| Formula | Space group | Case | Functional | Remark | ΔE_sub [eV] |
|---|---|---|---|---|---|
| La2Pd3AuP4 | C222 | As substituting for P (site 2 of 3), 1 in 12 | hybrid DFT (HSE06) | doubtful: it includes the strain energy of another functional's geometry | 0.16 |
| HfMoSi₆Ti | P2, No. 3 | Ti-site Sc, 1 of 4 replaced | SevenNet-l3i5 (machine-learned potential) | - | 0.31 |
| beta-MgMoO₄ | - | Mg-site Na (site 1 of 2), 1 of 8 replaced | hybrid DFT (HSE06) | doubtful: it includes the strain energy of another functional's geometry | 4.77 |
| Pb₃Th₅ | P6₃/mcm, No. 193 | Th-site Y (8-fold site), 1 of 20 replaced | hybrid DFT (HSE06) | - | -0.24 |